We ran G0W0 from r2SCAN on karrooite (MgTi2O5) (Cmcm) and found that its theoretical difference between the direct and fundamental G0W0 band gaps without excitonic effects is 0.05 eV.
When RbBiF6 (Fm-3m) is calculated with G0W0 from r2SCAN, the theoretical difference between the direct and fundamental G0W0 band gaps without excitonic effects is 0.00 eV.
We ran G0W0 from r2SCAN on YOBr (No. 166) and found that its theoretical difference between the direct and fundamental G0W0 band gaps without excitonic effects is 0.24 eV.
When RbBa2(N3)5 (P2/c) is calculated with G0W0 from r2SCAN, the theoretical difference between the direct and fundamental G0W0 band gaps without excitonic effects is 0.08 eV.
We ran G0W0 from r2SCAN on CoPS (Pca21) and found that its theoretical difference between the direct and fundamental G0W0 band gaps without excitonic effects is 0.24 eV.
We ran G0W0 from r2SCAN on sphene (CaTiSiO5) (No. 15) and found that its theoretical difference between the direct and fundamental G0W0 band gaps without excitonic effects is 0.09 eV.
We ran G0W0 from r2SCAN on β-ZrNBr and found that its theoretical difference between the direct and fundamental G0W0 band gaps without excitonic effects is 0.51 eV.
We ran G0W0 from r2SCAN on Rb2CaH4 (I4/mmm) and found that its theoretical difference between the direct and fundamental G0W0 band gaps without excitonic effects is 0.00 eV.
We ran G0W0 from r2SCAN on Rb2SiH6 (Fm-3m) and found that its theoretical difference between the direct and fundamental G0W0 band gaps without excitonic effects is 0.42 eV.
We ran G0W0 from r2SCAN on Ca2Al2SiO7 (No. 4) and found that its theoretical difference between the direct and fundamental G0W0 band gaps without excitonic effects is 0.38 eV.
When NaH2BS3O12 (No. 1) is calculated with G0W0 from r2SCAN, the theoretical difference between the direct and fundamental G0W0 band gaps without excitonic effects is 0.15 eV.
When Sc2O2(SO4) (I-42m) is calculated with G0W0 from r2SCAN, the theoretical difference between the direct and fundamental G0W0 band gaps without excitonic effects is 0.43 eV.